{"compound": "Ag1 Al6 Co5", "space_group": "Cmmm", "method": "HSE06", "magnetic moment [Bohr magnetons per atom]": 0.40}
{"compound": "Cu2 S2 Se2 Sn1 Zn1", "space_group": "Fmm2", "method": "r2SCAN", "compression modulus [GPa]": 70}